Simulation summary

Crystal	Symmetry	Theory	Remark	Calculated energy gap [eV]
Y2PtZrO6	C2/m, monoclinic	HSE06	-	2.8
PtTi2Te4	P21/m, monoclinic	r2SCAN+rVV10	-	0.0
Mn2WO7	P21/c, monoclinic	r2SCAN+U+rVV10	-	1.5
Cr3W2O15	I-4, tetragonal	HSE06	-	3.5
niobium(III) oxide	R-3, rhombohedral	HSE06	-	0.5
TlAgHg2Si2O2F12	P1	HSEsol	-	1.9
TbTiTaN4	P21/c, monoclinic	r2SCAN	4f levels left out	0.0
Sr5Ga3TiNb3O18	P3, trigonal	r2SCAN	-	1.7
KBa5Hf4OsTcO18	P2/m, monoclinic	HSE06	-	1.8
Rb12GaGe4VS18	Cm, monoclinic	HSE06	-	2.5
Sr3NiO5	Pnnm	r2SCAN+U	-	0.0
Pr2IrPt3	R-3m, rhombohedral	r2SCAN	4f levels left out	0.0
InSnTe	R-3m	HSE06 with spin-orbit coupling	-	0.1
TcCCl7	Cc	r2SCAN+rVV10	-	1.0
Sn2MoO4	P21/c	HSE06+D3	-	0.0
SrMo2O6	Pmma, orthorhombic	r2SCAN	-	0.3
SrSn8	P-3m1, trigonal	r2SCAN+rVV10	-	0.0
Sr2SnI3	P-3m1, trigonal	HSE06	-	0.6
Cr2MnGe	Fm-3m, cubic	r2SCAN	-	0.0
HfV6Rh	P4/mmm, tetragonal	r2SCAN	-	0.0